Compound  Space group  Case  Method  Remark  Result
monoclinic ordered Hf0.5Zr0.5TaSe4  C2/m, #12  two-dimensional crystal, 1L  r2SCAN+D3(BJ)  -  vacuum work function 5.0 eV
In4AlGaF12  C2/m  -  DFT-PBEsol  doubtful: the gap is so narrow that the bands may be crossed or inverted  calculated band gap 0.1 eV
tetragonal CN4Ti8  P-4m2, #115  Sn-on-Ti substitution (site 1 of 4), 1 out of 16  DFT-HSE06  -  substitutional energy 5.6 eV
tetragonal C4Ta3Zr  I4/mmm, #139  neutral C vacancy (next to 4 Ta and 2 Zr), 32-atom host supercell, chemical potentials taken from the elemental phases  PET-OMat-S (machine-learned potential)  -  energy of formation 0.5 eV
hexagonal AuSiY(11-20) surface  P-6m2, #187  t_film = 4.3 Å  DFT-HSE06  doubtful: it includes the strain energy of another functional's geometry  surface energy σ 1.5 J/m^2
rhombohedral As2CdNa4(11-20) surface  R-3m, #166  t_film = 12.8 Å  PET-MAD-S 1.6 (machine-learned potential)  -  surface energy σ 0.4 J/m^2
tetragonal CaNPt  P42/mmc, #131  neutral Ca vacancy, 24 atoms/cell  OFR2  doubtful  density of states N(E) averaged over approximately E_F ± 0.4 eV 0.322 states/eV per atom
rhombohedral HfPd3(0001) surface  R-3m, #166  t_film = 4.6 Å  DFT (LDA)  -  vacuum work function 5.1 eV
IrPt8  I4/mmm  (110) surface, 11.7 Å film  r2SCAN+SOC  doubtful: it includes the strain energy of another functional's geometry  surface energy σ 2.0 J/m^2
cubic PtZn2Zr(110) surface  F-43m, #216  t_film = 4.5 Å  DFT-HSE06  -  calculated band gap 0.0 eV
vacancy-ordered double perovskite cesium tellurium chloride(111) surface  -  t_film = 18.1 Å  optB88-vdW  doubtful: it includes the strain energy of another functional's geometry  surface energy σ 0.2 J/m^2
tetragonal InS2SeY4  I-4m2, #119  -  DFT-HSE06  -  bulk modulus B_0 76 GPa
tetragonal AuMg3Zn2(110) surface  P4/mmm, #123  t_film = 4.7 Å  PET-OMat-S (machine-learned potential)  -  surface energy σ 0.7 J/m^2
PtCu3  Pm-3m  Re substituting for Pt, 1 in 8  DFT-HSE06  -  substitutional energy 3.6 eV
monoclinic Br6GeSc6Si2  C2/m, #12  -  PET-OMat-S (machine-learned potential)  doubtful: it includes the strain energy of another functional's geometry  mixing enthalpy with respect to R-3m Sc2GeBr2 and R-3m Sc2SiBr2 -0.164 meV per atom
tetragonal ordered Sr3In0.5Al0.5  I4/mmm, #139  -  PET-OMat-S (machine-learned potential)  -  C44 12.12 GPa; Poisson's ratio (Hill) 0.270; longitudinal wave speed c_L in a polycrystal 2.943 km/s; polycrystalline shear wave velocity 1.653 km/s; θ_D from elastic constants 155.5 K
monoclinic CdPbSe3Sn  C2, #5  -  DFT-r2SCAN  -  strong-absorption edge at α = 10 × 10⁴ cm⁻¹ 1.409 eV; reflectivity R(λ = 589 nm) 51.68 %; real refractive index (589 nm) 5.101; extinction coefficient at 589 nm 2.236; real refractive index (193 nm) 1.194; extinction coefficient at 193 nm 1.650
monoclinic ordered Sr0.75Ca0.25ZnO2  Pm, #6  -  vdW-DF-cx  doubtful: it includes the strain energy of another functional's geometry  mixing enthalpy with respect to Pnma SrZnO2 and Pnma CaZnO2 12.56 meV per atom
tetragonal GeMnSc(001) surface  P4/nmm, #129  t_film = 13.4 Å  DFT-PBEsol  -  surface energy σ 1.0 J/m^2
Au8Ag2InGa  C2/m  -  PET-MAD-S 1.6 (machine-learned potential)  -  mean atomic volume 18 Å³/atom
trigonal ordered In0.25Ga0.5Al0.25P  P3m1, #156  Sn-on-In substitution, 1 out of 4  r2SCAN+SOC  -  substitutional energy 1.5 eV
monoclinic CdMgTe3Zn  Cm, #8  -  PET-OMat-S (machine-learned potential)  -  wavenumber of the lowest-lying optical phonon at the Brillouin zone centre (negative if imaginary) 40.60 cm^-1
monoclinic InNTi3(010) surface  C2/m, #12  t_film = 6.2 Å  DFT-PBEsol  -  surface energy σ 1.8 J/m^2
orthorhombic silver antimony sulfide (AgSbS2)  Pnma, #62  (100) face, t_film = 15.4 Å  DFT-HSE06  -  E_vac − E_CBM 4.5 eV